Calculated properties

O_i in a-In-Ga-O (In:Ga = 2:1), at a site where it rests at charge 0 as a peroxide ion, with O bonded to Ga at 2.14 Å, In at 2.24 Å, In at 2.44 Å, and O bonded to Ga at 2.05 Å, In at 2.23 Å, In at 2.40 Å, In at 2.63 Å, Fermi level at the conduction band minimum, against ½O2; HSE06 (remark: a learned potential made the glass; not checked against measurements, and a related check on crystals missed; one site in one model); formation energy (charge -2): -1.32 eV
the reaction SiH2I2* → SiH2I* + I* on Si-terminated tetragonal MoSi2(112) precovered with 4.0 PF3 per nm², 1.24 nm² cell; harmonic transition-state theory on optB88-vdW//rev-vdW-DF2 (remark: the same calculation in rev-vdW-DF2 missed its lab check on clean surfaces' barriers; the surface itself rearranges; the layer rearranges into a lower form than its reference; an adsorbed state may be short-lived; the layer has a lower arrangement that the search missed; counts from the reactant's rearranged layer; the top may be too high, as its layer is in a higher form than the reactant's; the search may have missed a lower arrangement of the layer; only an estimate, as no saddle converged); log10 of the forward rate constant in s⁻¹ (200 °C): 6.6; log10 of the forward rate constant in s⁻¹ (300 °C): 7.5; log10 of the forward rate constant in s⁻¹ (400 °C): 8.1